DFT results

RhTe (10-10) [P6_3/mmc]/Ni3S2 (01-12) [R32] interface by r²SCAN+rVV10 -> minimum interfacial distance 2.60 angstrom, contact potential across the interface 0.360 eV
Ca4Sb2O (001) [I4/mmm]/Si (111) [Fd-3m] interface by r²SCAN+rVV10 with HSE06 band edges -> barrier height for holes going from Ca4Sb2O to Si -0.325 eV, barrier height for electrons going from Si to Ca4Sb2O -0.0761 eV
MoSi2 (001) [I4/mmm]/Cu2CdSiSe4 (010) [Pmn2_1] interface by r²SCAN+rVV10 (remark: this method failed a lab check: work of separation) -> work of separation W_sep 0.891 J/m2
Gd3NbO7 (111) [Cmcm]/Cs2PtC2 (10-10) [P-3m1] interface by r²SCAN+rVV10 with HSE06 band edges (remark: 4f levels left out) -> barrier height for holes going from Gd3NbO7 to Cs2PtC2 -1.98 eV, barrier height for electrons going from Cs2PtC2 to Gd3NbO7 0.763 eV